Computed values

Task: estimate the hybrid DFT (HSE06) result for a normal Si-Si bond in the near-interface region of SiO2 on (001)-oriented Si (model 3) (1.6 Å from interface 1 into the Si, bonds to 1 O and 3 Si) (remark: one site in one model).
Answer: shortest distance across the site, Si-Si (charge state 0) 2.34 Å